At the MACE-MPA-0 (machine-learned potential) level, Al6N2PAs3 [P3m1] shows a bulk modulus K of 92 GPa. At the MACE-MPA-0 (machine-learned potential) level, Sc2PSe [P4/mmm, tetragonal] shows a bulk modulus K of 91 GPa. At the PBEsol level, Ti3Nb2Pd [P4/mmm, tetragonal] shows a bulk modulus K of 155 GPa. At the MACE-MPA-0 (machine-learned potential) level, TiAgAl [P63/mmc, hexagonal] shows a bulk modulus K of 93 GPa.